Q: What does GGA-PBEsol give for the band of the O-H stretch of OH bonded to Hf (one mode per cell) at the reacting site before the step OH* + CF3COOH → O2CCF3* + H2O on hydroxylated (-111) face of monoclinic-phase HfO$_{2}$ with singly coordinated OH at 2.3 nm⁻² and bridging OH at 2.3 nm⁻² (1.3 nm² cell)?
A: The mean length of the stretching bonds is 0.972 Å.

Q: What does RPBE ΔSCF on r²SCAN+rVV10 geometries give for a surface Mo atom (bonded to 10 Mo, and to Cl of the adsorbate; level with the adsorbate-free surface's top heavy atom; one of 6 alike) beside reacted PCl3 (split into P (on Mo) and 3 × Cl (on Mo)) on clean Mo(110) (coverage 0.89 per nm²) (remark: its lab check passed, but had no case like this; other products may be lower)?
A: The core-level Mo 3d5/2 binding energy (from the Fermi level, calibrated to one measured line) is 227.73 eV and the core-level Mo 3d5/2 binding-energy shift (relative to the substrate's own line) is -0.17 eV.

Q: What does LAK on r²SCAN geometries give for the 14 Ga atoms in amorphous In-Ga-Zn-O (In:Ga:Zn = 3:1:1) (defect-free, quenched sample 1) (remark: such values missed their lab check; a learned potential made the glass)?
A: The mean size of the quadrupole coupling C_Q of ⁷¹Ga (over all) is 17.1 MHz, the mean size of the quadrupole coupling C_Q of ⁷¹Ga (over the 6 bonded to 4 O) is 16.2 MHz and the mean size of the quadrupole coupling C_Q of ⁷¹Ga (over the 7 bonded to 5 O) is 16.7 MHz.

Task: estimate the rev-vdW-DF2 result for Ru(PF$_{3}$)$_{4}$(ads) → Ru(PF$_{3}$)$_{3}$(ads) + PF$_{3}$(ads) on Ru(0001) (remark: this method puts whole depositions too far uphill).
Answer: reaction energy (each species adsorbed separately) -1.27 eV